## ordered HfSe1.5Te0.5 [P3m1, No. 156]
PBE+D3(BJ) results
density of electronic states g(E) within roughly 0.2 eV on either side of the Fermi level: 0.312 states/eV per atom